| Compound | Space group | Case | Functional | Magnetic moment [μB per atom] |
|---|---|---|---|---|
| CrIBr2 | C2, no. 5 | FM state | rVV10 | 0.75 |
| NaMnO2 (sodium manganese(III) oxide) | P-1, no. 2 | using the AgMnO2 cell parameters | PBEsol+SOC | 0.00 |